monoclinic Ag5Al2 (space group C2/c, No. 15) by AM05 (remark: doubtful: it includes the strain energy of another functional's geometry) => formation energy -0.10 eV per atom
monoclinic C2N2Ti5W3 (space group C2, No. 5) by DFT (PBEsol) => formation energy -0.78 eV per atom
CuC2N3 (space group Cmcm) by HSE06+D3(BJ) (remark: doubtful: it includes the strain energy of another functional's geometry) => formation energy 0.38 eV per atom
orthorhombic CSnV2 (space group Ama2, No. 40) by DFT (PBEsol) => formation energy 0.59 eV per atom
Zr2FeAu (space group Pmc21) by PET-OMat-S (machine-learned potential) => formation energy -0.33 eV per atom
rhombohedral C2N3Si2V3 (space group R3m, No. 160) by DFT (PBEsol) => formation energy -0.61 eV per atom
ZrTa3Si2C6 (space group P3m1) by HSE06 hybrid DFT (remark: doubtful: it includes the strain energy of another functional's geometry) => formation energy -0.03 eV per atom
tetragonal Cd2Hg3Te5 (space group I-4m2, No. 119) by WC => formation energy -0.22 eV per atom
tetragonal Co4Ga3W (space group P4/mmm, No. 123) by r2SCAN meta-GGA => formation energy -0.09 eV per atom
In6GaAs7 (space group R3) by r2SCAN meta-GGA => formation energy -0.40 eV per atom
Sr3Bi2O4Te2 (space group R-3m) by HSE06+D3(BJ) (remark: doubtful: it includes the strain energy of another functional's geometry) => formation energy -1.70 eV per atom
tetragonal NbSbTaZr (space group I4/mmm, No. 139) by SOGGA => formation energy -0.28 eV per atom
CeCuCd (space group P-62m) by DFT (PBEsol) => formation energy -0.12 eV per atom
monoclinic CCl3F3Pb (space group C2/m, No. 12) by BEEF-vdW (remark: doubtful: it includes the strain energy of another functional's geometry) => formation energy -1.10 eV per atom
Ta4OsFe3 (space group P4/mmm) by AM05 (remark: doubtful: it includes the strain energy of another functional's geometry) => formation energy -0.20 eV per atom
trigonal Al3AsInSb3 (space group P3m1, No. 156) by SCAN => formation energy -0.24 eV per atom
monoclinic AuCsSe2Te (space group C2/c, No. 15) by PET-OMat-S+D3(BJ) (machine-learned potential) => formation energy -0.46 eV per atom
tetragonal Fe7Pb (space group I4/mmm, No. 139) by DFT (PBEsol) => formation energy 0.20 eV per atom
Sc2Pt8Bi (space group P4/mmm) by OFR2 => formation energy -0.81 eV per atom
monoclinic CoSi2TaZr (space group C2/m, No. 12) by PET-OMat-S (machine-learned potential) => formation energy -0.76 eV per atom
tetragonal Co2CuPd2 (space group I4mm, No. 107) by HSE06 hybrid DFT (remark: doubtful: it includes the strain energy of another functional's geometry) => formation energy -0.06 eV per atom
Re2GaC (space group P63/mmc) by PET-OMAD-S (machine-learned potential) => formation energy 0.25 eV per atom
monoclinic Hg2P3SbSn2 (space group C2, No. 5) by DFT (PBEsol) => formation energy 0.05 eV per atom
Li9Mg2CdO3 (space group P-3m1) by r2SCAN meta-GGA => formation energy -0.85 eV per atom